Calculated properties

1. orthorhombic RuPt4NiGe4 [Amm2], neutral missing germanium atom (V(Ge)) (next to 2 Ni, 4 Pt and 2 Ru), 30 atoms per supercell: r2SCAN+SOC density of states within about 0.4 eV of the Fermi level 0.440 states/eV per atom
2. La3RhAl3Ge2 [P31m], neutral La vacancy, 27-atom cell: MN12-L density of states within about 0.4 eV of the Fermi level 0.381 states/eV per atom